In$_{5}$AlAs$_{3}$Sb$_{3}$ in Amm2, No. 38 was studied in HSE06 (remark: doubtful: it includes the strain energy of another functional's geometry), where its formation energy from the elements equals -0.01 eV atom⁻¹.
Measurements on PuF3 (P-3c1) find a formation enthalpy of -1586.7 kJ/mol (298.15 K). Within r²SCAN, PuF$_{3}$ in P6$_{3}$/m, No. 176 (remark: doubtful: it includes the strain energy of another functional's geometry) is found to have a formation energy from the elements of -4.12 eV atom⁻¹.
Hf$_{2}$SnV$_{2}$Te$_{10}$ in P$\bar{3}$m1, No. 164 was studied in r2SCAN+rVV10, where its formation energy from the elements equals -0.57 eV atom⁻¹.
MgRePd$_{6}$ in I4mm, No. 107 was studied in r²SCAN, where its formation energy from the elements equals -0.15 eV atom⁻¹.
Within r2SCAN+D3(BJ), C$_{18}$H$_{8}$N$_{4}$S$_{2}$ in C2/m, No. 12 is found to have a formation energy from the elements of 0.08 eV atom⁻¹.
Within HSE06, Zn$_{3}$STe$_{2}$ in C222, No. 21 is found to have a formation energy from the elements of -0.50 eV atom⁻¹.
Within PET-MAD-S 1.6 (machine-learned potential), Cs$_{2}$PtF$_{6}$ in P$\bar{3}$m1, No. 164 is found to have a formation energy from the elements of -2.42 eV atom⁻¹.
MgSn$_{3}$C in Pm$\bar{3}$m, No. 221 was studied in LDA (remark: doubtful: it includes the strain energy of another functional's geometry), where its formation energy from the elements equals 0.77 eV atom⁻¹.
Within WC, Cu$_{2}$Bi$_{2}$O$_{2}$SSe in P4mm, No. 99 (remark: doubtful: it includes the strain energy of another functional's geometry) is found to have a formation energy from the elements of -0.71 eV atom⁻¹.
Measurements on SiO2 (phase not stated) find a formation enthalpy of -217.7 kcal/mol (298 K, crystalline). SiO$_{2}$ in C2/m, No. 12 was studied in vdW-DF2, where its formation energy from the elements equals -2.63 eV atom⁻¹.
Within r²SCAN, Hf$_{2}$V$_{2}$SiGe in Cmmm, No. 65 is found to have a formation energy from the elements of -0.73 eV atom⁻¹.
In experiments on MoSi2 (tetragonal, I4/mmm), the formation enthalpy is -131.8 kJ/mol (298 K). Within MS0, MoSi$_{2}$ in Pnma, No. 62 is found to have a formation energy from the elements of -0.27 eV atom⁻¹.
LaPt4In in Cmmm was studied in r²SCAN, where its formation energy from the elements equals -0.90 eV atom⁻¹.
Ni$_{3}$GeTe$_{2}$ in P6$_{3}$/mmc, No. 194 was studied in r2SCAN+D3(BJ), where its formation energy from the elements equals -0.27 eV atom⁻¹.
V$_{2}$MoTe$_{6}$ in P$\bar{6}$m2, No. 187 was studied in PET-OMat-S (machine-learned potential) (remark: doubtful: it includes the strain energy of another functional's geometry), where its formation energy from the elements equals -0.30 eV atom⁻¹.
Within r²SCAN, MgCdO$_{2}$ in P4/nmm, No. 129 is found to have a formation energy from the elements of -2.02 eV atom⁻¹.